{"formula": "RuCoNi6Si8", "sg": "Pm, No. 6", "xc": "DFT-HSE06", "density of states within about 0.4 eV of the Fermi level [states/eV per atom]": 0.177}
{"formula": "YZr11", "sg": "P6/mmm, No. 191", "case": "neutral missing Zr atom (next to 2 Y and 10 Zr), 36-atom cell", "xc": "OFR2", "density of states within about 0.4 eV of the Fermi level [states/eV per atom]": 1.315}
{"formula": "ScMn2C2", "sg": "Fddd, No. 70", "xc": "DFT (LDA)", "density of states within about 0.4 eV of the Fermi level [states/eV per atom]": 0.723}
{"formula": "YTi3Pd12", "sg": "P4/mmm, No. 123", "xc": "TM", "density of states within about 0.4 eV of the Fermi level [states/eV per atom]": 0.251}
{"formula": "NiZr", "sg": "I4/mmm, No. 139", "xc": "DFT-PBEsol", "density of states within about 0.4 eV of the Fermi level [states/eV per atom]": 1.074}
{"formula": "Ta3W13", "sg": "Amm2", "xc": "DFT (LDA)", "density of states within about 0.4 eV of the Fermi level [states/eV per atom]": 0.418}
{"formula": "CsCl-type TiRu", "case": "substitutional Y impurity at the Ti site, 1 in 16", "xc": "BEEF-vdW", "density of states within about 0.4 eV of the Fermi level [states/eV per atom]": 0.323}
{"formula": "Al4N2PAs", "sg": "R3m, No. 160", "xc": "vdW-DF", "density of states within about 0.4 eV of the Fermi level [states/eV per atom]": 0.082}
{"formula": "SrCu2O3", "sg": "Pmmn, No. 59", "case": "substitutional H impurity at the O site (6-fold site), 1 in 24", "xc": "DFT-r2SCAN", "density of states within about 0.4 eV of the Fermi level [states/eV per atom]": 0.308}
{"formula": "SrNi12B6", "sg": "R-3m", "case": "Au substituting for Ni (3-fold site), 8.33% Au", "xc": "optB88-vdW", "density of states within about 0.4 eV of the Fermi level [states/eV per atom]": 0.483}
{"formula": "LiO8", "sg": "P-1, No. 2", "case": "substitutional K impurity at the Li site, 1 in 4", "xc": "HSE06+D3(BJ)", "remark": "doubtful: the average over energy may be far from the value at the Fermi level itself, and can even change the other way", "density of states within about 0.4 eV of the Fermi level [states/eV per atom]": 0.013}
{"formula": "Fe2Pd9Bi", "sg": "P4/mmm, No. 123", "case": "substitutional Pt impurity at the Pd site (site 2 of 4), 1 in 18", "xc": "DFT-r2SCAN", "density of states within about 0.4 eV of the Fermi level [states/eV per atom]": 0.678, "spin polarisation near the Fermi level [%]": -41.19, "net spin moment of the cell [μB]": 18.79, "largest spin moment on one atom [μB]": 3.550}
{"formula": "Cr2AlC MAX phase", "sg": "P63/mmc", "case": "Ta substituting for Cr, 1 in 16", "xc": "TM", "remark": "doubtful", "density of states within about 0.4 eV of the Fermi level [states/eV per atom]": 0.692, "spin polarisation near the Fermi level [%]": 9.35, "net spin moment of the cell [μB]": 9.411, "largest spin moment on one atom [μB]": 0.998}
{"formula": "pyrochlore Y2V2O7", "xc": "r²SCAN+rVV10", "density of states within about 0.4 eV of the Fermi level [states/eV per atom]": 0.232, "spin polarisation near the Fermi level [%]": 99.96, "largest spin moment on one atom [μB]": 0.894}
{"formula": "CoCu6Al", "sg": "R-3m, No. 166", "case": "substitutional Au impurity at the Co site, 1 in 4", "xc": "DFT-PBEsol", "density of states within about 0.4 eV of the Fermi level [states/eV per atom]": 0.575, "spin polarisation near the Fermi level [%]": -40.75, "net spin moment of the cell [μB]": 4.151, "largest spin moment on one atom [μB]": 1.379}
{"formula": "Au7GaSn2Sb2", "sg": "I4/mmm", "case": "neutral Ga-on-Sn antisite, 24-atom cell", "xc": "DFT-r2SCAN", "density of states within about 0.4 eV of the Fermi level [states/eV per atom]": 0.424}
{"formula": "AlInGaTe3", "sg": "C2/m", "xc": "SCAN", "density of states within about 0.4 eV of the Fermi level [states/eV per atom]": 0.353}
{"formula": "Ca3NiGa3", "sg": "P-1, No. 2", "xc": "DFT-HSE06", "density of states within about 0.4 eV of the Fermi level [states/eV per atom]": 0.472}
{"formula": "In4GaAlSb6", "sg": "C2, No. 5", "xc": "MS1", "density of states within about 0.4 eV of the Fermi level [states/eV per atom]": 0.398}
{"formula": "Pd3InAs", "sg": "P1, No. 1", "case": "neutral missing Pd atom (site 6 of 6), 30-atom cell", "xc": "DFT-PBEsol", "density of states within about 0.4 eV of the Fermi level [states/eV per atom]": 0.414}
{"formula": "La2RhSi3", "sg": "P6/mmm, No. 191", "xc": "N12", "density of states within about 0.4 eV of the Fermi level [states/eV per atom]": 0.454}
{"formula": "filled skutterudite LaOs4As12", "case": "neutral missing Os atom, 34-atom cell", "xc": "DFT-PBEsol", "density of states within about 0.4 eV of the Fermi level [states/eV per atom]": 0.196}
{"formula": "Pt2Pd8Sn", "sg": "P-1, No. 2", "case": "neutral missing Pd atom (site 1 of 4), 33-atom cell", "xc": "HSE03", "density of states within about 0.4 eV of the Fermi level [states/eV per atom]": 0.839}
{"formula": "TiMnCu4Ga2", "sg": "P4/mmm, No. 123", "case": "substitutional Ta impurity at the Ti site, 1 in 4", "xc": "DFT-PBEsol", "density of states within about 0.4 eV of the Fermi level [states/eV per atom]": 0.381, "spin polarisation near the Fermi level [%]": 6.26, "net spin moment of the cell [μB]": 15.41, "largest spin moment on one atom [μB]": 3.526}